Calculated properties

compound & space group & method & remark & bulk modulus [GPa] \\
\hline
Fe$_2$AuCo$_2$NiGa$_2$ & #115 & DFT (r2SCAN) & doubtful: it relaxed to a cell whose proportions differ from the given one's by over 8% & 158 \\